Q: What does PBEsol give for a (100) slab of LiO$_{3}$ (lithium ozonide) (Imm2) (thickness t = 5.4 Å)?
A: The specific surface energy is 0.18 J/m2.

Task: estimate the PBEsol result for ZrAuCu$_{2}$Ni$_{2}$ (Imm2).
Answer: volume per atom 13.2 Å3/atom

Q: What does HSE06 give for the (001) Ti$_{3}$MoIr surface (Cmcm) (thickness t = 8.8 Å) (remark: doubtful: it includes the strain energy of another functional's geometry)?
A: The specific surface energy is 2.42 J/m2.

Q: What does MEAM (force field) give for MnFe$_{3}$Co$_{2}$Ni$_{4}$ (Pmm2)?
A: The volume per atom is 11.4 Å3/atom.

Task: estimate the HSE06 result for a (110) thin film of Ta$_{3}$Nb$_{4}$Rh (roughly 9 Å in thickness, outermost Nb sites occupied by Zr).
Answer: theoretical E$_{g}$ 0.00 eV

Q: What does r²SCAN give for Mo substituting for Ag in AgInTe2 (I-42d) (25% Mo) (remark: doubtful: the run may have ended in a false, metastable or unconverged electronic or spin state)?
A: The mean dopant–neighbour distance over the 4 closest atoms is 2.615 angstrom and the lattice volume change on a per-atom basis is 0.988 %.

Task: estimate the r²SCAN result for Sc$_{3}$MnAl$_{3}$Si$_{2}$ (P$\bar{6}$2m) (remark: not the ground state).
Answer: electronic density of states near the Fermi level (within about 0.2 eV) 0.578 states/eV per atom, electron spin polarization in an energy window around E$_{F}$ -46.37 % and highest spin moment of any atom 2.708 μB

Task: estimate the r²SCAN result for an Al$_{\mathrm{Au}}^{×}$ center in Zr$_{3}$Au$_{2}$Al (I4$_{1}$/amd) (periodic cell with 48 atoms).
Answer: average displacement of first-nearest-neighbor atoms away from the defect site -0.034 angstrom and largest displacement of a host atom 0.118 angstrom

Q: What does PBEsol give for LiBi (P4/mmm)?
A: The ΔH$_{f}$ is -0.40 eV/atom.

Q: What does r²SCAN+rVV10 give for an Ag$_{\mathrm{Cu}}$ center in Hf$_{2}$CuAs$_{4}$ (P$\bar{4}$m2) (1 out of 4) (remark: doubtful: it includes the strain energy of another functional's geometry)?
A: The substitutional energy is 0.67 eV.

Q: What does HSE06 give for a Cu$_{\mathrm{Zn}}$ center (site 2 of 2) in Zn$_{3}$Ta$_{2}$O$_{8}$ (C2/c) (1 out of 6)?
A: The substitutional energy is 2.18 eV.

Task: estimate the r²SCAN result for Mg$_{2}$Hg$_{3}$Te$_{3}$SSe (C222$_{1}$).
Answer: directionally averaged hole effective mass (harmonic mean) 0.182 m_0 and Mg$_{2}$Hg$_{3}$S$_{4}$Se–Mg$_{2}$Hg$_{3}$Te$_{4}$Se mixing energy (I$\bar{4}$m2 endmembers as reference) 42.23 meV per atom

Q: What does HSE06 give for Ni7PdCu4Sn4 (Pmmm)?
A: The theoretical E$_{g}$ is 0.00 eV.

Task: estimate the PBEsol result for the (110) FeBi$_{2}$F$_{8}$ surface (C2/m) (thickness t = 11.5 Å).
Answer: net magnetization 0.36 Bohr magnetons per atom

Task: estimate the HSE06 result for the (001) NbAu$_{2}$ surface (I4/mmm) (thickness t = 6.0 Å).
Answer: work function Φ 4.24 eV

Task: estimate the r²SCAN+SOC result for the (100) Hf$_{2}$TaMoSi$_{2}$ surface (Pmn2$_{1}$) (thickness t = 7.0 Å).
Answer: work function Φ 4.01 eV